Computed values

At the DFT-HSE06 level, ZrAuCu [P-6m2] shows a theoretical bandgap of 0.0 eV.